DFT results

crystal; space group; case; functional; result
rhombohedral Cs₄YbSn₃Se₉; R3; -; r2SCAN+rVV10; "dNN(Sn–Se) 2.50 angstrom; dNN(Yb–Se) 2.92 angstrom; dNN(Cs–Se) 3.66 angstrom"
orthorhombic SrLaMnFeO₆; Pmma; -; r2SCAN+U shifted to the HSE06 gap; "index of refraction along a at a wavelength of 589 nm 2.74; refractive index nb at 589 nm 2.62; refractive index at 589 nm for light polarized along c 2.77"
orthorhombic KCuZrS₃; Cmcm; -; r2SCAN meta-GGA; "Cu quadrupolar coupling magnitude 3.75 MHz; highest-frequency Cu NQR line 1.89 MHz; zz component of the Zr electric-field-gradient tensor in its principal axis system 2.64 ×10²¹ V/m²; electric field gradient asymmetry η at the zirconium nucleus 0.11; Zr quadrupolar coupling magnitude 11.3 MHz; highest-frequency Zr NQR line 3.37 MHz"
hexagonal Ti₅Ru; P6₃/mmc; recoil-free γ-ray resonance absorption by ruthenium-99; r2SCAN meta-GGA; "Ru Mössbauer isomer shift with respect to ruthenium metal 0.31 mm/s; quadrupolar coupling constant at the Ru nucleus 1.07 mm/s; zz component of the Ru electric-field-gradient tensor in its principal axis system 13.8 ×10²¹ V/m²; electric field gradient asymmetry η at the ruthenium nucleus 0.00"
hexagonal ScNi₂Sb; P6₃/mmc; -; r2SCAN meta-GGA; Fermi-level DOS including spin-orbit effects 0.74 per eV per atom
monoclinic Rb₃ThNp₃Se₈; C2/m; -; r2SCAN+rVV10; "dNN(Th–Se) 2.91 angstrom; dNN(Np–Se) 2.93 angstrom; dNN(Rb–Se) 3.48 angstrom"
Zr2Ti5Co2Pd; P4/mbm; -; r2SCAN meta-GGA; "average QTAIM atomic volume of Zr 19.3 Å³; average QTAIM atomic volume of Ti 12.4 Å³; average QTAIM atomic volume of Co 20.2 Å³; average QTAIM atomic volume of Pd 25.3 Å³"
trigonal NaAgPuCl₆; P-31c; -; r2SCAN+rVV10 shifted to the HSE06 gap; "real part of the refractive index at 589 nm with the electric field perpendicular to c 2.33; refractive index at 589 nm for light polarized along c 2.35"